Crystal	Space group	Case	Method	Remark	Result
an adatom of F on free-standing monolayer 2H-MoS2	-	-	r2SCAN+rVV10	such values missed their lab check	transition level above valence band (+1/0) 0.59 eV; transition level below conduction band (+1/0) 1.18 eV; transition level relative to the vacuum level (+1/0) -5.57 eV; transition level above valence band (0/-1) 1.17 eV; transition level below conduction band (0/-1) 0.59 eV; transition level relative to the vacuum level (0/-1) -4.99 eV
Ag on Ta's site in amorphous TaB2	-	mean over sites	r²SCAN	a learned potential made the glass	Bader charge of Ag 0.07 e; Bader volume of Ag 14.3 Å³; magnetic moment of Ag 0.0 μB; distance from Ag to its nearest atom 2.23 Å
CH3OH_ads → CH3O_ads + H_ads on silicon-terminated Mo5Si3(110)	-	-	rev-vdW-DF2	this method missed its lab check	activation barrier from the adsorbed reactant 0.41 eV; energy of the transition state relative to the gas-phase reactant -0.23 eV
amorphous In-Zn oxide (In:Zn = 1:1)	-	O atom (bonded to 1 In and 3 Zn; 2.89 Å from the defect) at interstitial H (charge +1; as a hydroxyl; nearest metals Zn at 2.5 Å, Zn at 2.5 Å, In at 2.8 Å, In at 2.9 Å and In at 3.1 Å)	r²SCAN	such values missed their lab check; a learned potential made the glass	quadrupole coupling C_Q of ¹⁷O -1.78 MHz; field-gradient asymmetry η 0.77
dimerized Si(100) slab (2×1 reconstruction, one terminal H per dimer atom)	-	band of the Si-H stretch of SiH bonded to three Si (2 modes per cell) at the reacting site after the step Si-H* + Si(nPr)Cl3 → Si-Si(nPr)Cl2* + HCl, 1.2 nm² cell	GGA-PBEsol	the product may have lower forms	mean length of the stretching bonds 1.504 Å
gaseous ZrBr	-	-	ωB97M-V//PBE0-D3(BJ)	spin-orbit coupling is treated only roughly; a ground state's spin is unsure	ground-state spin multiplicity 4
electron-impact ion-pair formation from gas-phase Cr(CO)3 producing Cr(CO)2⁻ and CO⁺	-	-	ωB97M-V//ωB97X-D3(BJ)	not checked against measurements; a ground state's spin is unsure; spin-contaminated	thermochemical threshold energy at 0 K 14.56 eV
Al	Fm-3m	free-standing [111] nanowire (d = 2.1 nm), 151 atoms per repeat, 300 K, current along the wire	PBEsol on rescaled r2SCAN geometries	not checked against measurements; the k-mesh may miscount a channel	ballistic conductance 33.0 G₀; ballistic conductance per cross-sectional area 0.728 ×10¹⁵ S/m²; ratio to the bulk's ballistic conductance per area 0.493; ratio to the bulk's conductivity (at the same constant relaxation time) 0.272
α-cristobalite SiO2(101) with an F coverage of 4.9 nm⁻²	-	ligand transfer F* + SOCl2 → Cl* + SOFCl, which hands Cl to a top Si atom (originally bonded to 3 O and 1 F), 1.63 nm² cell	RPBE//r2SCAN+rVV10	not checked against measurements	adsorption energy before reaction (negative if bound) 0.24 eV; reaction energy (from the separated reactants to the separated products) 0.53 eV; reaction energy (from the separated reactants to the adsorbed products, before desorption) 0.65 eV; desorption energy of the gaseous product -0.12 eV
monoclinic HfO2	-	N_O–Si_Hf pair, charge -1, on the O site with 4 Hf at 2.14 to 2.25 Å, atom: Hf with 6 O at 2.07 to 2.27 Å and 1 N at 2.30 Å, 2.3 Å from the defect	PBEsol ΔSCF on r2SCAN geometries	such values missed their lab check, which had only other elements; the frozen core may make Hf's shifts 10 to 20% too large	core-level Hf 4f binding-energy shift (relative to the perfect crystal) -0.39 eV
pristine RuAl(110)	-	O atom (bonded to Mo, and to Al and Ru of the surface) of intact adsorbed MoO2Cl2, coverage 1.00 per nm²	RPBE ΔSCF on r2SCAN+rVV10 geometries	not checked against measurements; partly dissociated, with a bond stretched by over 18%; at best metastable, as a reacted form is lower	core-level O 1s binding-energy shift (relative to O bonded to Mo in gaseous MoO2Cl2, after adding the adsorbate-free surface's work function) -3.49 eV
Sn-doped SrTiO3 perovskite (6 Sn replacing Ti per 8 f.u.)	-	one quasi-random cell, stress-free, space group P21, pseudocubic axes a ≤ b ≤ c	PBEsol on r2SCAN+rVV10 geometries	not checked against measurements	mean Born effective charge of Sr along a 2.50 e; mean Born effective charge of Sr along b 2.56 e; mean Born effective charge of Sr along c 2.57 e; mean Born effective charge of Sn along a 4.28 e; mean Born effective charge of Sn along b 4.52 e; mean Born effective charge of Sn along c 4.52 e